Computed values

r2SCAN meta-GGA gives CdCu2Y2 in P4/mbm a volume of 21 Å³ per atom. r2SCAN meta-GGA predicts that RuMo6As in Pm-3 has a volume of 15 Å³ per atom. DFT (PBE) predicts that Sc2NH in R-3m has a volume of 12 Å³ per atom. r2SCAN meta-GGA gives IrMg2B2 in Immm a volume of 12 Å³ per atom. DFT (PBE) predicts that GaCu4Ca in P-6m2 has a volume of 16 Å³ per atom. r2SCAN meta-GGA predicts that Co2NbP3 in P-6m2 has a volume of 13 Å³ per atom. r2SCAN meta-GGA gives BaOs4As12 in Im-3 a volume of 19 Å³ per atom. HSE06 hybrid DFT gives In2TeSe in P63mc a volume of 35 Å³ per atom.